Simulation summary

Task: estimate the PBE0-D3(BJ)/SMD//B3LYP-D4 result for the aqueous cleavage of the Si-Si bond of SiF3-SiH3 (a cluster model of silicon) by OH⁻ (3 further explicit waters, etchant at 1 mol/L, associative path) (remark: this method missed its lab check; in ωB97M-V/SMD it lies below a neighboring minimum, so is no barrier from that side).
Answer: Gibbs energy ΔG at 25 °C of transition state 2 (2 hydrogen transfers) referenced to infinitely separated reactants 11.7 kJ mol⁻¹

Q: What does r²SCAN give for wurtzite Ga0.75Sc0.25N alloyed with Y at 16.7% of the cation sites (fully relaxed Ga28Sc12Y8N48 supercell, one special quasi-random structure) (remark: the same calculation in r2SCAN+rVV10 missed its lab check)?
A: The ε∞ (E ⊥ c) is 5.93 and the electronic dielectric constant along [0001] is 6.05.

Task: estimate the r2SCAN on r2SCAN+rVV10 geometries result for the adsorbed product of the step TiCl3* → TiCl2* + Cl* (earlier: TiCl4 dissociates at its bond to Cl) on clean Mo(110) (surface concentration Γ = 0.89 nm⁻²) (remark: the product may have lower forms).
Answer: work function of the adsorbate-covered surface 4.12 eV

Q: What does RPBE//rev-vdW-DF2 give for the surface step SiHOC(CH3)(CHC(CH3)(O))* → SiOC(CH3)(CHC(CH3)(O))* + H* on the Ru(10-15) surface (remark: a bond is so stretched that an adsorbate may be little more than its pieces)?
A: The activation energy (E_a) relative to the adsorbed reactant state is 0.26 eV.

Task: estimate the HSE result for N on Al's site in wurtzite AlN (P63mc) (charge +1, spin 1/2, about Cs symmetry).
Answer: total net spin on aluminum atoms 0.10 electrons and total net spin on nitrogen atoms 0.90 electrons

Q: What does LAK on r2SCAN geometries give for a Ga atom (bonded to 4 O; 3.91 Å from the defect) at an O vacancy holding one H (charge +1; as H on metal; the missing O was bonded to 3 Ga; nearest metals Ga at 1.7 Å, Ga at 1.9 Å, Ga at 2.1 Å, Ga at 3.3 Å and Ga at 3.4 Å) in amorphous Ga2O3 (remark: such values missed their lab check; a learned potential made the glass)?
A: The gallium-71 quadrupolar coupling C_Q is 9.6 MHz.

Task: estimate the r2SCAN+rVV10 result for the reaction Si-O + HF → Si-F + H-O of one molecule with one Si-O bond in amorphous organosilicate dielectric (SiCOH) containing one -CH3 group per silicon atom (simulated as Si22C22O33H66) (selected typical bond: 1.63 Å, target Si coordination: 3 O and 1 C, leaving O coordination: 2 Si, bond angle at that O: 148°, reported for the reaction's final state) (remark: the glass is a bond-switching model).
Answer: Bader effective charge of the Si being attacked 3.16 e, QTAIM charge of the leaving O atom -1.44 e, AIM charge on the fluorine atom from the reactant molecule -0.86 e and transferred-H Bader charge 0.62 e

Q: What does GGA-PBEsol give for aluminum-doped tetragonal ZrO2 (space group P42/nmc) with Al on 6.25% of its cation sites and compensating vacancies on 1.56% of its O sites (coherent with the (001) plane of the polar phase at -3% biaxial strain, in its own most stable orientation, one SQS supercell (Zr30Al2O63)) (remark: not checked against measurements)?
A: The average high-frequency dielectric constant ε_∞ is 5.41.

Q: What does HSE give for Mo-substitutional Ta in freestanding ML 2H-MoTe2 (remark: such sites, shapes and spins missed their lab check)?
A: The net spin polarization N_↑ − N_↓ in the +1 charge state is 0.0 μ_B, the distance from Ta to the nearest Te atom, charge state q = +1 is 2.72 Å, the atomic charge of Ta by Bader partitioning, total charge +1 is 1.31 e, the net spin polarization N_↑ − N_↓ in the 0 charge state is 1 μ_B, the distance from Ta to the nearest Te atom, charge state q = 0 is 2.74 Å and the atomic charge of Ta by Bader partitioning, total charge 0 is 1.33 e.

Q: What does HISS give for interstitial Rh in α-Al2O3 (R-3c) (net spin 2 μB at charge +1 and 1 μB at charge 0) (remark: such values missed their lab check)?
A: The Franck–Condon shift d_FC in charge state +1, from the geometry of charge state 0 is 2.40 eV, the mean number of phonons emitted (Huang–Rhys factor) on relaxing in charge state +1 from the charge 0 geometry is 84, the effective phonon energy ħΩ in charge state +1, along the +1/0 configuration coordinate is 25 meV, the Franck–Condon shift d_FC in charge state 0, from the geometry of charge state +1 is 2.02 eV, the mean number of phonons emitted (Huang–Rhys factor) on relaxing in charge state 0 from the charge +1 geometry is 63 and the effective phonon energy ħΩ in charge state 0, along the +1/0 configuration coordinate is 27 meV.

Task: estimate the HSE result for Nb_Si in alpha-quartz silica (ground-state configuration in each charge state) (remark: not checked against measurements).
Answer: Ω_rel at q = 0 17.5 Å^3

Task: estimate the r2SCAN+rVV10 result for a freestanding (-101)-oriented monoclinic HfO2 (P21/c) thin film with a thickness of 8 cation layers (1×2 lateral cell, bare surfaces) (remark: not checked against measurements).
Answer: effective coordination number (ECN) in cation layer 1 from the surface, top and bottom averaged 5.0, effective coordination number (ECN) in cation layer 2 from the surface, top and bottom averaged 6.8, effective coordination number (ECN) in cation layer 3 from the surface, top and bottom averaged 6.7 and effective coordination number (ECN) in cation layer 4 from the surface, top and bottom averaged 6.8

Q: What does LAK on r2SCAN geometries give for an O atom (bonded to 1 Ga and 2 Zn; 3.52 Å from the defect) at interstitial H (charge +1; as a hydroxyl; nearest metals Zn at 2.5 Å, Zn at 2.7 Å, Zn at 2.8 Å, Ga at 2.8 Å and Ga at 3.1 Å) in a-Ga-Zn-O (cation ratio Ga:Zn = 1:2) (remark: such values missed their lab check; a learned potential made the glass; includes a lasting rearrangement of the glass)?
A: The ¹⁷O quadrupole coupling constant (C_Q) is 4.34 MHz.

Task: estimate the GGA-PBEsol result for interstitial O in a stack of orthorhombic Hf0.5Zr0.5O2 between TiN(111) electrodes (d = 1.4 Å from the electrode's outermost plane, interface 1, 6.3×10¹³ cm^-2) (remark: one site in one model).
Answer: Bader charge transfer from defect to electrode, in electrons gained by the electrode -0.74 and net atomic charge of O from Bader analysis -1.39 e

Q: What does PBEsol (partly with r2SCAN force constants) + T-matrix and Boltzmann transport give for Si on P's site in zinc-blende BP (F-43m) (charge -1, no free-carrier scattering, 1e20 defects/cm³) (remark: the same calculation in r2SCAN missed its lab check on dopants that give free carriers; the change in the bonds probably reaches beyond the atoms calculated)?
A: The lattice thermal conductivity κ_L at 300 K for a boundary mean free path of 20 nm is 32.8 W m-1 K-1, the lattice thermal conductivity κ_L at 300 K for a boundary mean free path of 100 nm is 98.8 W m-1 K-1 and the lattice thermal conductivity κ_L at 300 K for a boundary mean free path of 1000 nm is 257 W m-1 K-1.

Task: estimate the r²SCAN result for interfacial Cl in the Cu(111)/Al2O3(0001) coincidence interface (alpha polymorph of Al2O3, Al-terminated) (solute substitution for Cu at a distance of 0.8 Å from the interface plane, one solute per 0.72 nm², 13:4 surface-cell coincidence, 13.9° rotation, strain on Al2O3 -4.2% and -4.2%) (remark: not checked against measurements; an idealized interface, with no sites tried inside the Al2O3; the cell's two interfaces act on each other across the thin layer).
Answer: segregation energy from substitutional solution in bulk copper (negative when the solute is bound) -1.96 eV

Q: What does PBE0-D3(BJ)//ωB97X-D3(BJ) give for gaseous SCl2 (name: sulfur dichloride) (remark: not checked against measurements)?
A: The IE_v is 9.44 eV, the vertical electron affinity (VEA) is 0.42 eV and the anion vertical electron detachment energy (VEDE) is 3.59 eV.

Q: What does r2SCAN ΔSCF on HSE06 geometries give for a Ga atom (bonded to 1 H at 1.75 Å and 3 O at 1.79 to 1.83 Å; bonded to the added H; 0.5 Å into the β-Ga2O3 from the interface) at an O vacancy with added H (charge +1; 1.0 Å into the β-Ga2O3 from the interface) in a stack of Al2O3 (amorphous) on Ga2O3(-201) (β phase) (remark: atoms' shifts narrowly missed their lab check; one small model of the interface; the glass has partly ordered)?
A: The core-level Ga 2p binding-energy shift (relative to the mean line inside the β-Ga2O3 without the defect) is 0.67 eV.

Q: What does vdW-DF2 give for HBr on clean Ti(0001) (non-dissociative adsorption, θ = 0.84 nm⁻²) (remark: at best metastable, as a reacted form is lower in r2SCAN+rVV10)?
A: The shortest interfacial Br-Ti bond, adsorbate Br to substrate Ti is 2.80 Å.

Q: What does RPBE on rescaled r2SCAN geometries give for ruthenium monosilicide (RuSi) (Pm-3m) (remark: not checked against measurements)?
A: The ballistic conductance per cross-sectional area of the bulk crystal for [110] transport at 300 K is 0.441 ×10¹⁵ S/m².

Q: What does unimolecular rate theory on PBE0-D3(BJ) give for gaseous MoOF2 (10 Pa diluted in 100 Pa N2) (remark: the same calculation in ωB97M-V missed its lab check on main-group rates)?
A: The lg(k_upper / s⁻¹) at 100 °C, one-step unimolecular decomposition, sum over channels is -59.4, the lg(k_upper / s⁻¹) at 200 °C, one-step unimolecular decomposition, sum over channels is -44.1, the lg(k_upper / s⁻¹) at 300 °C, one-step unimolecular decomposition, sum over channels is -34.2 and the lg(k_upper / s⁻¹) at 400 °C, one-step unimolecular decomposition, sum over channels is -27.3.

Task: estimate the rev-vdW-DF2//r2SCAN+rVV10 result for the reaction Al(CH3)* + 2 F* → Al vacancy + AlF2(CH3)(g) at a top Al atom (originally bonded to 5 F) on α-AlF3(01-12), five-coordinated site (1.92 nm² slab cell) (remark: not checked against measurements; a state may be metastable).
Answer: etch product desorption energy 3.69 eV

Q: What does HSE give for scandium-doped tetragonal Hf0.25Zr0.75O2 (space group P42/nmc) with Sc on 6.25% of its cation sites and compensating vacancies on 1.56% of its O sites (fully relaxed Zr23Hf7Sc2O63 supercell, one special quasi-random structure) (remark: not checked against measurements)?
A: The average high-frequency dielectric constant ε_∞ is 4.64.

Task: estimate the B3LYP-D4/C-PCM result for the first transition state in the aqueous cleavage of the Si-C bond of Si(OH)3-CH3 (a cluster model of a low-k organosilicate) by water (helped by ethylenediamine) (3 further explicit waters, etchant at 1 mol/L, associative path; at this point: Si-O forms and H transfer).
Answer: d(Si–C) for the bond to the leaving group 1.874 Å, imaginary frequency magnitude 599 1/cm, incipient Si–O bond length 2.071 Å and angle of the bond being formed to the leaving-group bond 87 deg